Simulation summary

- HgCd₂Te₃ in Cmc2₁: HSE06 (remark: doubtful: it includes the strain energy of another functional's geometry) enthalpy of mixing ΔH_mix from the P63mc end members HgTe and CdTe 2.481 meV per atom